First-principles data

Compound & Space group & Theory & Remark & Result \\
\hline
InSc$_{3}$S$_{6}$ & R3 & phonons at Γ and the response to a field (r²SCAN) & - & static permittivity entered in the AMSET transport calculation 20.8; effective polar optical phonon energy ħω_po 43 meV \\
D019 Cd$_{3}$Mg & - & r²SCAN with the coupling to phonons & - & Sommerfeld coefficient γ (r2SCAN, SOC-corrected where applicable) 3.62 mJ/(mol K²) \\
Ga$_{9}$Pd$_{2}$Ho$_{3}$ & Immm & r2SCAN meta-GGA & - & calculated density 8.92 g/cc; energy relative to competing phases -5 meV per atom; electronic DOS g(E$_{F}$) 0.18 per eV per atom \\
In$_{3}$Pd$_{12}$Pa & P4/mmm & r2SCAN meta-GGA & - & calculated density 11.72 g/cc; energy relative to competing phases 8 meV per atom; energy of cohesion 4.52 eV per atom; electronic DOS g(E$_{F}$) 0.37 per eV per atom \\
PdZnIn & Pnma & r²SCAN+rVV10 & - & ΔH$_{f}$ -0.4 eV per atom \\
sulvanite-type NbCu$_{3}$S$_{4}$ & - & HSE06 hybrid DFT & - & calculated E$_{g}$ 2.7 eV \\
MgNi2O4 & I41/amd & r²SCAN+U & without scattering by spins & κ$_{L}$ along a at 300 K (BTE, r2SCAN+U) 24.12 W/(m K); lattice thermal conductivity along the b axis at 300 K (BTE, r2SCAN+U) 24.12 W/(m K); phonon thermal conductivity in the c direction at 300 K from the BTE with r2SCAN+U force constants 18.67 W/(m K); maximum directional κ$_{L}$ at 300 K from the r2SCAN+U phonon Boltzmann transport equation 24.12 W/(m K); directionally averaged isotopically pure lattice thermal conductivity κ$_{lat}$ at 300 K from the Boltzmann transport equation with r²SCAN+U 22.73 W/(m K) \\
Zn$_{2}$Zr$_{4}$O & Fd$\bar{3}$m & r2SCAN meta-GGA & - & average interband ε$_{2}$ from 800 to 2500 nm 34.7; ⟨σ$_{abs}$⟩/V over the 700–1350 nm band for a small sphere in H₂O 4.5 μm² per μm³; ⟨σ$_{abs}$⟩/V over the 400–700 nm band for a small sphere in H₂O 13.6 μm² per μm³ \\
Sn$_{2}$Ag$_{3}$Si$_{3}$P$_{6}$ & I$\bar{4}$3m & G0W0 with spin-orbit coupling & - & calculated E$_{g}$ 0.6 eV \\
ScAgAl2 & Pnma & r2SCAN meta-GGA & - & modulus of rigidity (G) 60 GPa; tensile modulus 148 GPa \\
Hg$_{2}$MgSe$_{3}$ & Cc & r²SCANh & - & calculated E$_{g}$ 1.1 eV \\
Rb2HfO3 & Cmcm & r²SCAN0 & - & ΔH$_{f}$ -2.7 eV per atom \\